DFT results

According to PET-OMat-S (machine-learned potential), MnCo2Al (space group P42/mmc) has a bulk modulus of 191 GPa.